Simulation summary

crystal; case; method; remark; decadic logarithm of the rate coefficient in s⁻¹ for reaction out of the adsorbed state at 400 °C
amorphous SiO2 with 4.1 OH per nm²; "reaction O-H* + MoCl5 → O-MoCl4* + HCl at a full inhibitor layer of butyltrihydroxysilane (bound by Si(nBu)(OH)3 + H* → SiC4H11O2* + H2O; 2.8 per nm²), less one molecule per cell,, 1.45 nm² cell, gas at 10 Pa"; transition-state theory on HSE06-D3(BJ)//r²SCAN+rVV10; "not checked against measurements; one patch of a glass that a learned potential made; the slab has a lower form; with estimated vibrations"; 3.9